Computed values

Zn4Zr5 (No. 193) by r2SCAN -> spectral bandwidth of optical hyperbolicity 0.00 eV, C*ab 6, L* value 76.8, red–green coordinate a* 2, b* color value (+ yellow, − blue) 6, smallest principal plasma frequency ħω_p 2.00 eV
In4MgNi (No. 63) by r2SCAN+rVV10 -> spectral bandwidth of optical hyperbolicity 0.00 eV, C*ab 2, L* value 88, red–green coordinate a* 0.00, b* color value (+ yellow, − blue) 2, smallest principal plasma frequency ħω_p 4.40 eV
InLaO (No. 129) by r2SCAN -> spectral bandwidth of optical hyperbolicity 0.50 eV, C*ab 6, L* value 81.4, red–green coordinate a* -3, b* color value (+ yellow, − blue) 5, smallest principal plasma frequency ħω_p 1.26 eV
Rb4Au7Sn2 (R-3m) by r2SCAN -> spectral bandwidth of optical hyperbolicity 0.00 eV, C*ab 12, L* value 68, red–green coordinate a* -2, b* color value (+ yellow, − blue) -12, smallest principal plasma frequency ħω_p 2.14 eV
PdSmSn (No. 62) by r2SCAN -> spectral bandwidth of optical hyperbolicity 0.00 eV, C*ab 4, L* value 71, red–green coordinate a* 2, b* color value (+ yellow, − blue) 3, smallest principal plasma frequency ħω_p 3.19 eV
GeTi2 (No. 189) by r2SCAN -> spectral bandwidth of optical hyperbolicity 0.00 eV, C*ab 9, L* value 73, red–green coordinate a* 9, b* color value (+ yellow, − blue) 2, smallest principal plasma frequency ħω_p 1.65 eV
RuTa2 (No. 139) by r2SCAN -> spectral bandwidth of optical hyperbolicity 0.00 eV, C*ab 5, L* value 78, red–green coordinate a* -1, b* color value (+ yellow, − blue) -5, smallest principal plasma frequency ħω_p 4.73 eV
ErH6Ni5 (No. 156) by r2SCAN -> spectral bandwidth of optical hyperbolicity 0.00 eV, C*ab 13, L* value 69, red–green coordinate a* 9, b* color value (+ yellow, − blue) 9, smallest principal plasma frequency ħω_p 2.68 eV
AgIn3Mg6 (No. 11) by r2SCAN+rVV10 -> spectral bandwidth of optical hyperbolicity 0.00 eV, C*ab 1, L* value 94, red–green coordinate a* 0.00, b* color value (+ yellow, − blue) 0.0, smallest principal plasma frequency ħω_p 5.62 eV
C4NTi8 (No. 166) by r2SCAN -> spectral bandwidth of optical hyperbolicity 0.00 eV, C*ab 4, L* value 71.9, red–green coordinate a* 3, b* color value (+ yellow, − blue) 3, smallest principal plasma frequency ħω_p 1.79 eV
full-Heusler MnRh2Sn by r2SCAN -> spectral bandwidth of optical hyperbolicity 0.00 eV, C*ab 6, L* value 72, red–green coordinate a* -2, b* color value (+ yellow, − blue) 5, smallest principal plasma frequency ħω_p 4.85 eV
Au2Se2Te (No. 12) by r2SCAN+rVV10 -> spectral bandwidth of optical hyperbolicity 0.00 eV, C*ab 1, L* value 80.6, red–green coordinate a* -1, b* color value (+ yellow, − blue) 1, smallest principal plasma frequency ħω_p 3.01 eV
AlHf4N3 (No. 194) by r2SCAN -> spectral bandwidth of optical hyperbolicity 0.00 eV, C*ab 5, L* value 84.2, red–green coordinate a* -4, b* color value (+ yellow, − blue) 3, smallest principal plasma frequency ħω_p 2.91 eV
RhBiSb (P21/c) by r2SCAN -> spectral bandwidth of optical hyperbolicity 0.00 eV, C*ab 2, L* value 79, red–green coordinate a* -1, b* color value (+ yellow, − blue) -2, solar-weighted absorptance of a planar surface 45 %
LiSr3Cd (Cmcm) by r2SCAN+rVV10 -> spectral bandwidth of optical hyperbolicity 0.00 eV, C*ab 16, L* value 79, red–green coordinate a* 8, b* color value (+ yellow, − blue) 13, smallest principal plasma frequency ħω_p 2.81 eV
MoSi2-type FeAl2 (I4/mmm) by r2SCAN -> spectral bandwidth of optical hyperbolicity 0.00 eV, C*ab 2, L* value 78, red–green coordinate a* 1, b* color value (+ yellow, − blue) -1, solar-weighted absorptance of a planar surface 49 %